Computed values

Formula	System	Method	Remark	Result
interstitial H near the interface of SiO$_{2}$ on Si$_{0.75}$Ge$_{0.25}$(110) strained to Si	amorphous SiO$_{2}$ layer, 1.3 Å away from interface 1, bonded to 1 oxygen when the charge is +1 and to 1 silicon when it is -1	HISS	one site in one model; its rebonding leaves an atom further out short of a bond; the same calculation in HSE06 missed its lab check	ε(+1/-1) − E$_{VBM}$, Si$_{0.75}$Ge$_{0.25}$ 0.69 eV
S on Si's site near the interface of HfO2/SiO2 on Si0.75Ge0.25(001) strained to Si	2.5 Å into the Si0.75Ge0.25 from interface 1, the upper (001) face of Si0.75Ge0.25 against SiO2	HISS	one site in one model; includes a wider rearrangement of the stack; the same calculation in HSE06 missed its lab check	ε(+2/+1) − E$_{VBM}$, Si$_{0.75}$Ge$_{0.25}$ 0.10 eV; ε(+1/0) − E$_{VBM}$, Si$_{0.75}$Ge$_{0.25}$ 0.87 eV
N on Si's site with added H near the interface of pseudomorphic Si0.75Ge0.25 on Si(001)	within Si$_{0.75}$Ge$_{0.25}$, 0.3 Å from interface no. 1	HISS	one site in one model; one charge is only metastable; the passivant doesn't stay bonded at the defect; the same calculation in HSE06 missed its lab check	ε(+1/0) − E$_{VBM}$, Si$_{0.75}$Ge$_{0.25}$ -0.18 eV; ε(0/-1) − E$_{VBM}$, Si$_{0.75}$Ge$_{0.25}$ 1.42 eV